r²SCAN+rVV10 predicts that a freestanding (112)-oriented tetragonal HfO₂ (P42/nmc) thin film with a thickness of 8 cation layers (indexed on a 3.6 × 3.6 × 5.2 Å cell, with 1 H2O taken up on each face per 36 Å² cell) (remark: not checked against measurements; it may have no barrier to the lower form; only metastable) has a mean bond length in cation plane 1 from each surface, averaged over both sides of 2.073 Å, a mean bond length in cation plane 2 from each surface, averaged over both sides of 2.102 Å, a mean bond length in cation plane 3 from each surface, averaged over both sides of 2.145 Å and a mean bond length in cation plane 4 from each surface, averaged over both sides of 2.132 Å.